Simulation summary

Crystal & Symmetry & Case & Theory & Remark & Result \\
\hline
ordered HgGeSb1.5As0.5 & C2 & - & GGA-PBEsol & without LO-TO splitting & highest zone-center phonon frequency 233 cm⁻¹ \\
ordered PtI0.5Br1.5 & P1 & - & r²SCAN & - & lattice constant a 6.349 Å; lattice constant b 6.740 Å; lattice constant c 8.774 Å; density 6.851 g/cm³; mean distance to the nearest neighbour 2.472 Å; shortest distance from I to its first shell of neighbours 2.569 Å \\
AlMgZr2 & Cmmm & - & r²SCAN & - & formation energy -0.21 eV per atom \\
TaRh2 & Cmmm & -1.6% biaxial strain in the (001) plane & HSEsol+SOC & - & calculated band gap 0.00 eV \\
monoclinic digallium trisulfide & Cc & +1.2% biaxial strain in the (001) plane & SevenNet-0 (machine-learned potential) & - & energy relative to the unstrained cell 0.951 meV/atom; mean in-plane stress, positive in tension 0.540 GPa \\
FrCsPb2F6 & Fm-3m & - & MS-PBEl & - & calculated band gap 3.21 eV \\
SnCu & P21/m & - & GGA-PBEsol & - & lowest optical phonon at the zone centre (negative if imaginary) 84.82 cm⁻¹ \\
Ti2ZrScP2 & I4mm & - & LAK & doubtful: it includes the strain energy of another functional's geometry & formation energy -1.16 eV per atom \\